First-principles data

At the rVV10 level, C18H12CuS12 in P-1 (-0.75% biaxial strain parallel to (010)) shows an electronic density of states near the Fermi level (within about 0.4 eV) of 0.141 states/eV per atom, an energy relative to the unstrained structure of 0.174 meV atom⁻¹ and a mean in-plane stress (negative in compression) of -0.263 GPa. According to rev-vdW-DF2, Al6Ni5 in Immm has an electronic density of states near the Fermi level (within about 0.4 eV) of 0.399 states/eV per atom. At the HSE06 level, Ge2La4SSe in Imma (Imma-type order, 62% pairs of dissimilar atoms) (remark: doubtful) shows an electronic density of states near the Fermi level (within about 0.4 eV) of 0.232 states/eV per atom. According to TM, BaFe4O7 in P63/m (remark: not the ground state) has an electronic density of states near the Fermi level (within about 0.4 eV) of 0.624 states/eV per atom, a spin polarisation in the vicinity of the Fermi level of -30.38 % and a largest local spin magnetic moment μ_spin of 3.914 Bohr magnetons. According to OFR2, As2GaIn5Sb4 in Pm (under uniaxial strain of +1% in the [010] direction, other dimensions fixed) (remark: doubtful) has an electronic density of states near the Fermi level (within about 0.4 eV) of 0.494 states/eV per atom. According to AM05, AgInIrMg in P-43m has an electronic density of states near the Fermi level (within about 0.4 eV) of 0.371 states/eV per atom. According to r2SCAN, La2SbSe in Fd-3m has an electronic density of states near the Fermi level (within about 0.4 eV) of 0.424 states/eV per atom and a relative energy vs. P4/mmm ordering of -15.30 meV atom⁻¹. At the r2SCAN level, C7GeSi6Ta2 in R3m shows an electronic density of states near the Fermi level (within about 0.4 eV) of 0.193 states/eV per atom. At the PBEsol level, Ca3N8NaTa4 in R-3m (+0.75% uniaxial deformation along [11-20]) shows an electronic density of states near the Fermi level (within about 0.4 eV) of 0.293 states/eV per atom, an energy relative to the unstrained structure of 0.747 meV atom⁻¹ and a stress along the uniaxial loading direction (positive for tension) of 2.850 GPa. According to r2SCAN, CoIrTa in Pmm2 has an electronic density of states near the Fermi level (within about 0.4 eV) of 0.559 states/eV per atom and a relative energy vs. Pmmm ordering of 12.33 meV atom⁻¹. At the LDA level, Ti4S5Se2Te in P3m1 (on the lattice of Mo4S5Se2Te) shows an electronic density of states near the Fermi level (within about 0.4 eV) of 0.629 states/eV per atom, a spin polarisation in the vicinity of the Fermi level of 1.60 % and a largest local spin magnetic moment μ_spin of 0.180 Bohr magnetons. According to WC, CrMnTi2Zr2 in Cmcm has an electronic density of states near the Fermi level (within about 0.4 eV) of 1.095 states/eV per atom. According to HSE06+D3(BJ), Hf5S2Se4Te4 in P3m1 has an electronic density of states near the Fermi level (within about 0.4 eV) of 0.135 states/eV per atom. At the r2SCAN+SOC level, Au6In5Bi in R32 (+4.5% uniaxial strain along [1-100]) shows an electronic density of states near the Fermi level (within about 0.4 eV) of 0.364 states/eV per atom. At the r2SCAN level, HfCo8 in I4/mmm (no spin) shows an electronic density of states near the Fermi level (within about 0.4 eV) of 2.013 states/eV per atom. At the LDA level, orthorhombic MoO3Sr (+1.6% equibiaxial strain in (001), other strain components zero) shows an electronic density of states near the Fermi level (within about 0.4 eV) of 0.395 states/eV per atom.